Computed values

Within r2SCAN+rVV10, AuF2 (space group Cmce) is found to have a c<sub>v</sub> at 298 K of 0.286 J/(g K).
Within r2SCAN + SOC, holes in Al<sub>7</sub>S<sub>10</sub> (space group R32, #155) is found to have a S at carrier concentration 1e+18 cm⁻³ and T = 900 K of 772 uV/K, a S at carrier concentration 1e+19 cm⁻³ and T = 900 K of 574 uV/K, a S at carrier concentration 1e+20 cm⁻³ and T = 900 K of 375 uV/K and a S at carrier concentration 1e+21 cm⁻³ and T = 900 K of 176 uV/K.
Within HSE06 + SOC, CB electrons in Zn<sub>2</sub>SnGeP<sub>4</sub> (space group I-4, #82) is found to have a S at carrier concentration 1e+18 cm⁻³ and T = 300 K of -427 uV/K, a S at carrier concentration 1e+19 cm⁻³ and T = 300 K of -247 uV/K, a S at carrier concentration 1e+20 cm⁻³ and T = 300 K of -131 uV/K and a S at carrier concentration 1e+21 cm⁻³ and T = 300 K of -62 uV/K.
Within r²SCAN, β-B2O3 (space group Cmc21) (at 600 K) is found to have a force from third-order IFCs as % of that from second-order IFCs at classical thermal displacements of 14, a four-phonon scattering as a percentage of all scattering of heat-carrying phonons of 5 and a tunnelling contribution as a percentage of thermal conductivity of 2.
Within HSE06 + SOC, MgIn2Se4 (space group R-3m) is found to have an intrinsic carrier density at 900 K of 2.9e+16 cm⁻³.
Within r2SCAN+U, NiIr<sub>2</sub>F<sub>9</sub> (space group P321, #150) is found to have a theoretical band gap of 0.00 eV.
dwornikite (NiSO<sub>4</sub>·H<sub>2</sub>O) was studied in r2SCAN+U, where its RMS atomic displacement (S, a axis, 298 K) equals 0.068 Å, its u<sub>rms</sub>(S) along b at 298 K equals 0.075 Å, its root mean square atomic displacement (S, ∥ c, 298 K) equals 0.074 Å, its RMS atomic displacement (O, a axis, 298 K) equals 0.087 Å, its u<sub>rms</sub>(O) along b at 298 K equals 0.105 Å and its root mean square atomic displacement (O, ∥ c, 298 K) equals 0.104 Å.
Within r²SCAN, orthorhombic BaF2 (space group Pnma) (at 300 K) is found to have a phonon frequency below which 50% of the heat is carried for a grain size of 100 nm of 54 cm^-1 and a phonon frequency below which 90% of the heat is carried for a grain size of 100 nm of 175 cm^-1.